compound; symmetry; case; method; remark; result
gaseous SnCl4(PMe3); -; name: tetrachloro(trimethylphosphine)tin; G0W0@ωB97X-D3(BJ)//ωB97X-D3(BJ); -; electron binding energy of occupied level 1, numbered downward from the highest with degenerate levels taken together 10.0 eV
amorphous gallium zinc oxide with an atomic Ga:Zn ratio of 2:1; -; "O atom (bonded to 2 Ga and 1 Zn; 3.18 Å from the defect) at an O vacancy (charge +2; the missing O was bonded to 2 Ga and 1 Zn; nearest metals Ga at 2.3 Å, Zn at 2.3 Å, Ga at 2.4 Å, Ga at 3.1 Å and Ga at 3.4 Å)"; r2SCAN meta-GGA; "such values missed their lab check; a learned potential made the glass"; "¹⁷O quadrupole coupling constant (C_Q) 5.26 MHz; ηQ 0.11"
C-type scandium oxide; -; migration of the tin interstitial, path: the lowest for long-range travel, charge +4; HSE06 hybrid DFT; not checked against measurements; migration energy ΔEm 2.49 eV
tetragonal germanium dioxide; -; oxygen monovacancy (VO), N↑ − N↓ equivalent to 1 μB at q = +1 and 0 μB at q = 0; r2SCAN meta-GGA; "one charge is never the lowest (negative U); such energies were too low in their lab check"; "vertical photoionization energy for electron emission from charge state 0 2.20 eV; photon energy of vertical emission on hole capture at charge 0, if radiative 0.30 eV"
subsurface H_i at the N-terminated ε-TaN(10-11) surface; -; H in its lowest-energy position at depths up to 2.15 Å, 1.2 atoms nm⁻²; rev-vdW-DF2; -; "maximum host-atom displacement 0.07 Å; energy penalty for host lattice deformation 0.10 eV"
HZO; Pc, monoclinic; tungsten-vacancy pair (WHf–VO), polar orthorhombic phase, Hf and Zr in alternate (001) planes, charge 0, spin 1, on the O site with 2 Hf and 2 Zr at a mean 2.19 Å, about C1 symmetry, nucleus: Hf with 6 O at 2.01 to 2.22 Å, 3.52 Å from the atom with the most spin; r2SCAN on HSE06 geometries; -; local spin population from Voronoi analysis -0.016 electrons
elementary step Ti(CH3)Cl2* → TiCl2* + CH3* on TiN(100) with mixed N/Ti termination; -; -; r2SCAN+rVV10//rev-vdW-DF2; this method puts whole depositions too far uphill; energy change of the surface reaction, each species adsorbed on its own 0.56 eV
transition state for the gas-phase ligand-exchange reaction ZrH2F2 + SiH4 → ZrH3F + SiH3F; -; on the S = 0 spin surface; ωB97X-D3(BJ); -; "imaginary frequency magnitude 231 1/cm; r(Zr–Si) for the extra bond linking the two reactants 2.77 Å; Mayer bond order of the additional Zr–Si bond between the two reactants 0.31; r(Zr–H) for the extra bond linking the two reactants 2.39 Å; Mayer bond order of the additional Zr–H bond between the two reactants 0.14; total Hirshfeld charge of the reactant 1 fragment -0.06 e"
InAl3As4; P-43m; Na on Al's site, an ordered alloy; r2SCAN with HSE06 band edges; -; "upper limit of the stable charge-state range 0.00 e; lowest charge state that is stable -2 e"
O(ads) on Mo(110) predosed with I to 5.3 atoms per nm²; -; simulation cell of 1.12 nm² in the surface plane; RPBE//rev-vdW-DF2; the same calculation in rev-vdW-DF2 missed its lab check on clean surfaces; "formation energy relative to H2O(g) and H2(g) -1.01 eV; adsorption energy difference from the bare surface (positive if weaker) 0.40 eV"
Rh(100) surface reaction CpH_ads → Cp_ads + H_ads; -; -; harmonic transition-state theory on RPBE//rev-vdW-DF2; -; "log₁₀ of the forward rate constant kf (s⁻¹) at 200 °C 11.4; log₁₀ of the forward rate constant kf (s⁻¹) at 300 °C 11.7; log₁₀ of the forward rate constant kf (s⁻¹) at 400 °C 11.9; log10 of the site-normalized backward rate constant in s⁻¹ at unit coverages, 300 °C 4.6; log10 of the reactive sticking probability at 300 °C 0.0"
polar orthorhombic HfO2 (space group Pca2_1) with 6.25% of the cations replaced by Al and 6.25% by Ta; -; (001) epitaxial film, biaxial strain of -2%, alloy modelled by one Hf28Al2Ta2O64 SQS, spatially uniform switching via a tetragonal structure; DFT-LDA; "the same calculation in r2SCAN+rVV10 missed its lab check; real films switch at far lower fields"; "forward intrinsic coercive field (maximum-slope estimate from the switching path) 29.4 MV/cm; intrinsic Ec from the steepest slope of the path (backward) 17.5 MV/cm"
hydroxylated rutile SnO2(110) with 4.7 on-top OH and 4.7 bridging OH per square nanometre; -; reaction O-H* + Ti(NMe2)4 → O-Ti(NMe2)3* + HNMe2 (first ligand exchange), 1.29 nm² slab cell; r2SCAN+rVV10; "not checked against measurements; sensitive to the slab's thickness"; "E_rxn (separated products vs. separated reactants) -0.92 eV; E(adsorbed products) − E(separated reactants), before desorption -1.73 eV; desorption energy E_des (gaseous product) 0.81 eV"
interstitial C near the interface of nitrided SiO2 on the polar faces of 4H-SiC; -; 2.2 Å into the amorphous SiO2 from interface 2, the C face, (000-1), of 4H-SiC against nitrided SiO2, bonded to 1 O + 1 Si at charge +2, bonded to 1 O + 2 Si at charge -2; r2SCAN meta-GGA; "one site in one model; shallow levels aren't counted; includes a wider rearrangement of the stack"; "favoured charge state with the Fermi energy at the 4H-SiC VBM 2 e; stable defect charge in the n-type limit (EF = E_CBM) of 4H-SiC 0.00 e"
amorphous gallium zinc oxide with an atomic Ga:Zn ratio of 1:5; -; "O atom (bonded to 2 Ga and 2 Zn; 3.45 Å from the defect) at interstitial H (charge -1; as H on metal; nearest metals Zn at 1.7 Å, Zn at 1.8 Å, Zn at 2.9 Å, Zn at 3.0 Å and Ga at 3.1 Å)"; LAK on r2SCAN geometries; "such values missed their lab check; a learned potential made the glass; usually not the lowest form at this charge"; ¹⁷O quadrupole coupling constant (C_Q) 3.80 MHz
amorphous SiO2 surface model (OH coverage = 4.1 nm⁻²); -; "band of the Si-O stretch of O bonded to C and Si (mixed with the symmetric Si-O stretch of O bonded to two Si; O-C stretch of CH3 bonded to O; 2 modes per cell) at the reacting site after the step O-H* + Si(nPr)(OMe)3 → O-Si(OMe)3* + C3H8, lateral cell size 1.5 nm²"; rev-vdW-DF2; "one small patch, and a learned potential made the glass; the product may have lower forms"; mean length of the bonds involved in the stretch 1.642 Å
cubic palladium; Fm-3m, cubic; argon interstitial (Ar_i), alternative low site, Ar in a 6-fold Pd environment, host Pd displaced, 1.38 Å from the nearest perfect-lattice Pd site; RPBE on rescaled r2SCAN geometries; "not checked against measurements; run without spin, though r2SCAN would give the crystal moments; the small cell strains the interstitial, raising its energy"; relative energy above the r2SCAN lowest-energy site, where Ar has 13 Pd nearest neighbors and host Pd atoms are relaxed off their lattice sites, no ZPE 0.26 eV
reaction Hf(N(CH3)2)2(Cp)* → Hf(N(CH3)2)2* + (Cp)* on Si-terminated HfSi(210) (axes b < c < a); -; -; optB88-vdW//rev-vdW-DF2; this method puts whole depositions too far uphill; energy change of the surface reaction, each species adsorbed on its own 0.84 eV
amorphous In-Ga-Zn oxide (In:Ga:Zn = 3:2:1); -; "In atom (with a share of the trapped electrons; neighbours O at 2.20, 2.26, 2.28 and 2.36 Å; nearest metal In at 2.95 Å; 1.86 Å from the defect) at an O vacancy holding one H (charge -1; as H on metal; the missing O was bonded to 1 In, 1 Ga and 1 Zn; nearest metals In at 1.9 Å, Ga at 2.0 Å, Zn at 2.4 Å, In at 2.5 Å and Ga at 3.0 Å)"; r2SCAN meta-GGA; "a learned potential made the glass; it may ionize in a larger cell; metals trap two of the electrons, and in HSE06 such forms are almost never as stable as charge +1; includes a lasting rearrangement of the glass"; sphere-projected s population difference for the same atom (defective minus defect-free) 0.18
polar orthorhombic ZrO2 (space group Pca2_1) with 3.12% of the cations replaced by Al and 3.12% by V; -; fully relaxed Zr30AlVO64 supercell, one special quasi-random structure; r2SCAN+rVV10; -; "effective coordination number of oxygen 3.2; average length of bonds to O 2.114 Å"
gaseous BFCl; -; name: chlorofluoroboron; binary-encounter-Bethe (BEB) theory on G0W0 levels//ωB97X-D3(BJ); not checked against measurements; "electron-impact total ionization cross section (TICS) at 70 eV 5.94 Å²; electron-impact total ionization cross section (TICS) at 100 eV 5.91 Å²; electron-impact total ionization cross section (TICS) at 200 eV 4.84 Å²; electron-impact total ionization cross section (TICS) at 500 eV 2.93 Å²; electron-impact total ionization cross section (TICS) at 1000 eV 1.80 Å²"
O vacancy decorated with H and F near the interface of amorphous SiO2 on amorphous InGaZnO4; -; 2.2 Å into the a-InGaZnO4 from interface 1; HSE06 hybrid DFT; "one site in one model; a lower structure may be missing; not checked against measurements"; "energy of the passivating reaction with atom exchange against H2 and F2 molecules (negative when exothermic), Fermi level mid-gap in amorphous InGaZnO4 -5.03 eV; passivation energy E_pass (HF reactant, negative = exothermic) at midgap Fermi level of amorphous InGaZnO4 -2.13 eV"
hydroxyl-covered wurtzite-type ZnO(0001) bearing 5.6 bridge-bonded OH groups per square nanometer; -; "C atom (in C10H14InO4; bonded to O and 2 C; one of 4 alike) of the adsorbed product of the step O-H* + In(acac)3 → O-In(acac)2* + Hacac, adsorbed at an areal density of 0.92/nm²"; r2SCAN on r2SCAN+rVV10 geometries; "the slab has an unscreened polarization field; the product may have lower forms"; "ground-state q_Bader(C) 0.73 e; difference between the highest and lowest initial-state C 1s shifts of like atoms 0.14 eV"
[CeF3(OH)(H2O)2]⁻ in aqueous solution; -; roughly octahedral, doublet; ωB97M-V/SMD//B3LYP-D4 with no outer waters; -; "intrinsic atomic orbital (IAO) charge of the Ce atom 1.43 e; average F ligand charge (IAO) -0.62 e; average H2O ligand charge (IAO) 0.00 e; IAO partial charge of the OH ligand -0.56 e; partial charge on the most positive H atom from intrinsic atomic orbital analysis 0.408 e; spin population ρs(Ce) 1.01"
bare GaN(10-10); -; ordered monolayer of the sulfonic acid C8H18O3S (R-SO3H → RSO3* + H*, R = octyl, H* on a surface anion), 4.06 molecules per nm², 2 per cell; BEEF-vdW on rev-vdW-DF2 geometries; "this kind of calculation missed its lab check; such changes were mostly too negative"; work function change upon coating (vacuum level shift, no band bending) -0.34 eV
amorphous indium zinc oxide with an atomic In:Zn ratio of 1:5; -; "Zn atom (bonded to 4 O; 3.78 Å from the defect) at an O vacancy holding two H (charge +2; as one H on metal and a hydroxyl; the missing O was bonded to 2 In and 2 Zn; nearest metals Zn at 1.9 Å, Zn at 1.9 Å, In at 2.6 Å, In at 2.9 Å and Zn at 3.3 Å)"; LAK on r2SCAN geometries; "such values missed their lab check; a learned potential made the glass"; ⁶⁷Zn quadrupole coupling C_Q (eQV_zz/h) 14.7 MHz
substitutional Mo on Ni sites at the (011) twin boundary of MnP-type NiSi; -; solute at the most compressed Ni site of the GB, 1 atom per 0.66 nm²; r2SCAN meta-GGA; not checked against measurements; segregation energy relative to a substitutional site in bulk NiSi (negative = favorable segregation) 0.27 eV
the reaction SiH3N(C(CH3)(NCH(CH3)2))(CH(CH3)2)* → SiH2N(C(CH3)(NCH(CH3)2))(CH(CH3)2)* + H* on Cu(111); -; -; harmonic transition-state theory on rev-vdW-DF2; this method missed its lab check on barriers; "log10 of the site-normalized backward rate constant in s⁻¹ at unit coverages, 300 °C 7.8; log10 of the reactive sticking probability at 300 °C 0.0"
Hf on Si's site near the interface of orthorhombic Hf0.5Zr0.5O2(100) on amorphous SiO2; -; 2.1 Å into the amorphous SiO2 from interface 2, at a site bonded to 4 O; HISS; "one site in one model; shallow levels aren't counted; includes a wider rearrangement of the stack; a more oxidized form may be more stable; its depth differs with its charge"; "favoured charge state with the Fermi level at the valence band edge of orthorhombic Hf0.5Zr0.5O2 4 e; favored charge state at EF = EC of orthorhombic Hf0.5Zr0.5O2 0.00 e"
bare Nb(110); -; ordered monolayer of the amine C4H11N (R-NH2 → RNH2*, R = butyl); BEEF-vdW on rev-vdW-DF2 geometries; "not checked against measurements; a small difference, which magnifies errors"; "ΔE per added molecule (3.72 → 4.34 molecules/nm², ΔE < 0 favorable) -1.3 eV; ΔE per added molecule (4.34 → 5.21 molecules/nm², ΔE < 0 favorable) 0.1 eV"
the reaction CH2CHCHCH2* → CH2CHCHCH* + H* on Ir(100); -; -; rev-vdW-DF2; -; "C-H separation at the saddle point for the dissociating bond 1.49 Å; abs(ν_imag) at the TS, rigid slab 776 1/cm; net Bader charge of the adsorbate at the transition state -0.21 e; zero-point energy correction to the forward activation energy -0.14 eV"
amorphous indium zinc oxide with an atomic In:Zn ratio of 1:2; -; O atom (bonded to 1 In and 3 Zn at 1.91 to 2.12 Å) (the lower in coupling of 2 such), quenched structure 7, no defects; HSE06 on r2SCAN geometries; "such values missed their lab check; a learned potential made the glass"; ¹⁷O quadrupole coupling constant (C_Q) 3.01 MHz